Simulation summary

| Compound | Space group | Functional | Result |
|---|---|---|---|
| TiO₂ | #60 | r2SCAN meta-GGA | calculated Kane energy of the transition across the least direct gap 0.01 eV |
| TaCaS₃ | #62 | r2SCAN meta-GGA | largest atomic moment 0.28 μB; magnetisation 0.00 T; size of the spin polarisation at Fermi level 0.00 %; lead of parallel spins over the best other order -6 meV per magnetic atom |